[ωB97M-V//ωB97X-D3(BJ)] gaseous Fe(CO)5, name: pentacarbonyliron: Fe-centred 3d character of the orbital holding the additional electron in the fragmented anion = 51 %, C-centred 2p character of the orbital holding the additional electron in the fragmented anion = 25 %, O-centred 2p character of the orbital holding the additional electron in the fragmented anion = 17 %, root-mean-square (RMS) radius of the attached electron's orbital in the fragmented anion = 1.7 Å